First-principles data

PBEsol on HSE06 geometries gives the Ag_{Zn}–V_{Zn} center in wurtzite ZnO (P6₃mc) (charge +1, spin 1, about C1 symmetry, nucleus: Ag with 4 O at 1.89 to 2.25 Å, part of the defect, 4.67 Å from the atom with the most spin) (remark: transition-metal guests' couplings missed their lab check; the ground state is unsure) an isotropic ¹⁰⁷Ag hf constant of 4.80 MHz and an anisotropic ¹⁰⁷Ag hyperfine constant b (A_∥ = a + 2b) of 0.09 MHz.